DFT results

ordered Hf0.5Zr0.5O2 (Pc), interstitial chromium diffusion, an ordered alloy, path: the lowest for long-range travel along one line, charge +3 by GGA-PBEsol (remark: a rival form or path lies close; not checked against measurements) -> volume of migration, defined as +∂E_m/∂p -2.6 Å³